Simulation summary

With HSE03, we obtain for NbPd₂ (#71) a near-Fermi-level density of states (DOS, window half-width ≈ 0.2 eV) of 0.518 states/eV per atom and a mean Fermi speed of 6.362 10⁵ m/s.
Calculations on ordered Sn₀.₁Ge₀.₃Si₀.₆ (#44) (+3% biaxial strain in the (100) plane, other dimensions held) with PET-MAD-S 1.6 (machine-learned potential) yield an energy relative to the unstrained structure of 21.74 meV atom⁻¹ and a direction-averaged in-plane stress σip (positive for tension) of 4.884 GPa.
Calculations on Rb3TaTeSePo2 (Cm) with r2SCAN+D3(BJ)-ATM yield a mean high-frequency relative permittivity of 4.658 and a directionally averaged long-wavelength refractive index of 2.158.
Calculations on Au₂AgSn₂ (#164) with DFT-PBEsol (remark: without LO-TO splitting) yield a highest-frequency Γ mode without LO–TO splitting of 151 1/cm.